Computed values

[r²SCAN] Ti4CuInN2 in P-6m2, #187: formation enthalpy = -1.1 eV atom⁻¹
[r2SCAN+U] Sr2Ni(PO4)2 in P2_1/c, #14: average Bader volume of Sr = 17.1 Å3, average Bader volume of Ni = 9.4 Å3, average Bader volume of P = 2.8 Å3, average Bader volume of O = 15.5 Å3
[r²SCAN] NbMnGe in Pnma, #62: niobium 4d occupation number per atom = 4.4, centre of gravity of the occupied Nb 4d states with respect to the Fermi energy = -2.56 eV, manganese 3d occupation number per atom = 5.8, centre of gravity of the occupied Mn 3d states with respect to the Fermi energy = -2.42 eV, germanium 4s occupation number per atom = 1.3, centre of gravity of the occupied Ge 4s states with respect to the Fermi energy = -9.90 eV
[HSE] KLiMn2Si4O12 in C2/m: maximum absolute site-projected moment within Mn spheres = 3.26 μ_B